[r²SCAN] Si, Cr interstitial neighboring Au on a lattice site, net spin 3 μB at charge 0 and 4 μB at charge -1 (remark: one charge would lose its carrier to a band): mass-weighted atomic displacement between the relaxed 0 and -1 charge states = 1.62 amu^½ Å, peak atomic displacement for the 0/-1 charge-state pair = 0.08 Å
[r²SCAN] bixbyite In2O3 (Ia-3), Ge on In's site next to Si on In's site, charge +2, C1 symmetry, local vibrational mode: the 4th highest of 5 found about its light atoms, mainly a stretch of O-Si: KE(O)/KE(mode) for O at 1.70 Å from defect Si (higher ratio of 2 such atoms) = 0.27, kinetic energy distribution (KED) fraction for the more weakly contributing of 2 O atoms located 1.70 Å from the defect Si = 0.15, normalised kinetic energy distribution (KED) weight of the O atom contributing more to the mode out of 2 nearby = 0.14, fraction of the mode's kinetic energy localized on the defect's Si atom = 0.13, fractional contribution of a nearby oxygen atom to the kinetic energy of the mode (lesser of 2 such contributions) = 0.13, mode kinetic energy fraction on O at 1.69 Å from the defect's Si = 0.03
[ωB97M-V//ωB97X-D3(BJ)] the gas-phase protolysis WCl6 + CH3C(O)OH → W(CH3C(O)O)Cl5 + HCl (remark: this method missed its lab check on transition metals' reaction enthalpies): enthalpy of reaction at 298 K = -3.3 kJ/mol, Gibbs free energy of reaction at 100 °C and 1 bar = -3.0 kJ/mol, Gibbs free energy of reaction at 200 °C and 1 bar = -2.7 kJ/mol, Gibbs free energy of reaction at 300 °C and 1 bar = -2.4 kJ/mol, Gibbs free energy of reaction at 400 °C and 1 bar = -2.3 kJ/mol
[LC-ωPBE-D3(BJ)/SMD//B3LYP-D4] Si–N bond-breaking reaction of Si(NHSiH3)(NH2)2-NH2 (a cluster representing silicon nitride) with HF and H3PO4 in water, 3 further explicit waters, etchant at 1 mol/L, its parts already together, associative path (remark: this method missed its lab check; the change with temperature is unreliable; ωB97M-V's Si-N barriers are far below those from measured etch rates): base-10 logarithm of the per-bond Eyring rate in s⁻¹ at 80 °C and a pre-associated etchant concentration of 1 mol L⁻¹ = 0.3, base-10 logarithm of the per-bond Eyring rate in s⁻¹ at 160 °C and a pre-associated etchant concentration of 1 mol L⁻¹ = 2.8
[B3LYP-D4/C-PCM] cleavage of the SiH2-Si back bond (the Si-Si bond) by water with H3PO4 as helper on an edge of a ten-atom Si cluster capped with H, representing a Si(100) face, in aqueous solution, 3 further explicit waters, etchant at 1 mol/L, direct path with no adduct (remark: this method missed its lab check): ΔG at 25 °C from the lower to the upper of the two points defining the ωB97M-V barrier = 152.5 kJ/mol
[r2SCAN+rVV10 with HSE06 band edges] stibnite Sb2S3, Si dopant on a Sb site, on the 4c site with 5 S neighbours at a mean 2.70 Å, in the growth that favours it most, with chemical potentials relative to the elements of -1.19 eV for Si and 0 eV for Sb (remark: not checked against measurements): defect formation energy of the +1 charge state for EF at the valence band edge = 0.09 eV, defect formation energy of the 0 charge state for EF at the valence band edge = 1.68 eV, defect formation energy of the -1 charge state for EF at the valence band edge = 2.87 eV, defect formation energy at mid-gap = 1.00 eV
[PBE0-D3(BJ) on r2SCAN+rVV10 geometries] a-WO3, one H2 molecule, at one cell's bottleneck, centred 3.05 Å from the nearest atom of the undisturbed glass, closest contact H to O 3.07 Å (remark: not checked against measurements; a learned potential made the glass; its cells are open ones, with large voids; a lower path may be missing; the top is approximate, as no saddle converged): permeation barrier (highest point on the lowest-barrier path through the glass, relative to the free gas) = -0.08 eV
[r2SCAN on HSE06 geometries] baddeleyite-type HfO2, Sr dopant on a Hf site neighboring a S dopant on an O site, charge +1, spin 1/2, on the O site with 3 Hf at a mean 2.08 Å, about C1 symmetry (remark: this charge is never the stable one): summed spin population Σρ(Hf) = 0.01 electrons, summed spin population Σρ(O) = 0.50 electrons, summed spin population Σρ(S) = 0.47 electrons, summed spin population Σρ(Sr) = 0.02 electrons